DFT results

hcp titanium
functional: r2SCAN, with independent particles
film k at 365 nm: 3.06
film n at 365 nm: 2.56